compound; system; theory; remark; result
bare tungsten(110); "tetraisopropoxohafnium adsorbed on a full inhibitor layer of aniline (bound by aniline → C6H6N* + ½ H2; 2.7 per nm²), less one molecule per cell,, 1.48 nm² cell"; transition-state theory on rev-vdW-DF2//r2SCAN+rVV10; "not checked against measurements; with estimated vibrations"; "molecular desorption activation energy from the local Arrhenius slope at 250 °C 1.03 eV; common logarithm of k_des in s⁻¹ for the molecularly adsorbed species leaving intact at 150 °C 10.3; common logarithm of k_des in s⁻¹ for the molecularly adsorbed species leaving intact at 250 °C 12.7"
a-HfO2 (6.7 OH nm⁻²) bearing O-Ru(cymene)(chd·H)* from O-H* + Ru(cymene)(chd) → O-Ru(cymene)(chd·H)*; reaction Ru(cymene)(chd·H)* + H2 → Ru(chd·H)(H2)* + cymene (with the co-reactant's H-H bond parted), 1.19 nm² cell; optB88-vdW//r2SCAN+rVV10; "not checked against measurements; a lower path may exist; a structure isn't fully relaxed; crowded by its periodic images; one patch of a glass that a learned potential made; the saddle may be that of another motion"; "reaction barrier from the adsorbed state 1.37 eV; energy of the transition state with respect to the separated reactants 1.22 eV"
bare ruthenium(0001); "reaction Ru(tmm)(CO)3 → Ru(tmm)(CO)2* + CO* (Ru(tmm)(CO)3 = tricarbonyl(trimethylenemethane)ruthenium) at a full inhibitor layer of 1-hexene (bound by BuCHCH2 → C6H11* + ½ H2; 4.4 per nm²), less one molecule per cell,, 1.57 nm² cell, gas at 10 Pa"; transition-state theory on r2SCAN+rVV10; "not checked against measurements; from a constrained structure, not a true saddle; other bonds change too; the inhibitors move aside, over an unknown barrier; the top may be a constrained point on the way into the layer; the top may be too high; with estimated vibrations"; "log10 of the net rate per site in s⁻¹ at 150 °C, for this reaction in the absence of competing ones -7.0; log10 of the net rate per site in s⁻¹ at 250 °C, for this reaction in the absence of competing ones -5.8; log10 of the net rate per site in s⁻¹ at 350 °C, for this reaction in the absence of competing ones -5.0"
amorphous Al2O3 with 7.2 OH/nm²; "reaction O-H* + WOCl4 → O-WOCl3* + HCl at a full inhibitor layer of (dimethylamino)trimethylsilane (bound by SiMe3(NMe2) + H* → SiC3H9* + C2H7N; 2.7 per nm²), 1.11 nm² cell, gas at 10 Pa"; transition-state theory on r2SCAN+rVV10; "not checked against measurements; one patch of a glass that a learned potential made; the slab has a lower form; with estimated vibrations"; "log10 of the net rate per site in s⁻¹ at 250 °C, for this reaction in the absence of competing ones -6.9; log10 of the net rate per site in s⁻¹ at 400 °C, for this reaction in the absence of competing ones -5.6; log10 of the net rate per site in s⁻¹ at 550 °C, for this reaction in the absence of competing ones -4.7"
amorphous Ta2O5 surface with 4.7 OH per nm², after Mo(C6H6)2 adsorption via H transfer from O-H* to a C6H6 ligand, giving O-Mo(C6H6)(C6H6·H)*; H2 adsorbed, 1.27 nm² cell, gas at 10 Pa; transition-state theory on optB88-vdW//r2SCAN+rVV10; "not checked against measurements; one patch of a glass that a learned potential made; the slab has a lower form"; log10 of the equilibrium fractional coverage of the molecular (non-dissociated) precursor state at 250 °C, ignoring its reactions -7.3
hydroxylated (0001) surface of hexagonal La2O3 with 10.0 OH groups per nm²; reaction O-H* + Ru(dmbd)(CO)3 → O-Ru(CO)3(dmbd·H)* (Ru(dmbd)(CO)3 = tricarbonyl(2,3-dimethylbutadiene)ruthenium), 1.20 nm² cell; ωB97M-V//r2SCAN+rVV10; "not checked against measurements; other bonds change too; the slab has a lower form; the surface has many forms, and lower ones may exist"; final-state energy with products adsorbed, relative to reactants at infinite separation 0.70 eV
methylated amorphous SiO2 (a model of SiOCH), with 2.8 Si-CH3 and 1.4 OH per nm², carrying the product of O-H* + Mo(cht)(CO)3 → O-Mo(CO)3(cht·H)*; reaction Mo(CO)3(cht·H)* + H2 → MoH(CO)3(cht·H)* + H* (with that H on an atom that held the fragment), 1.45 nm² cell; ωB97M-V//r2SCAN+rVV10; "not checked against measurements; a product has no bond to the surface, and might desorb; one patch of a glass that a learned potential made; other bonds change too; the precursor's own reaction is doubtful; the slab may have a lower form"; final-state energy with products adsorbed, relative to reactants at infinite separation 0.23 eV
Cu2O(100) surface bearing 5.6 bridging OH groups per nm², representing the native oxide of copper; "reaction O-[C4H12NSi]* + HfCl4 → O-HfCl3* + [C4H12NSi]Cl at a full inhibitor layer of bis(dimethylamino)dimethylsilane (bound by SiMe2(NMe2)2 + H* → SiC4H12N* + C2H7N; 1.4 per nm²), less one molecule per cell,, 1.43 nm² cell, gas at 10 Pa"; transition-state theory on HSE06-D3(BJ)//r2SCAN+rVV10; "not checked against measurements; with estimated vibrations"; log10[k(250 °C)/s⁻¹] for the adsorbed precursor state reacting -8.5